DFT results

PET-OMat-S (machine-learned potential) run on MoPtGe (Pnma, #62) finished: E_f = -0.16 eV atom⁻¹
PET-OMat-S (machine-learned potential) run on Zr5Mn3 (P4/mmm, #123) finished: Hill-averaged shear modulus GH = 20.38 GPa, Young's modulus (Voigt–Reuss–Hill average) = 57.34 GPa, C11 = 205.7 GPa, C12 = 61.39 GPa, C13 = 66.43 GPa, C33 = 137.4 GPa
DFT-PBEsol run on Mo2CrPdN (P4/mmm) finished: lowest zone-center optical phonon frequency (negative if imaginary) = -75.05 cm-1
MACE-MPA-0 (machine-learned potential) run on TiWMo2Si2Ge6 (Imm2) finished: average volume per atom = 15.0 Å³/atom